Calculated properties

We ran r²SCAN on Au4Pt2Ba [I4/mmm, tetragonal] and found that its average partial charge on barium by Bader partitioning is 1.36 e, its average partial charge on platinum by Bader partitioning is -0.24 e and its average partial charge on gold by Bader partitioning is -0.22 e.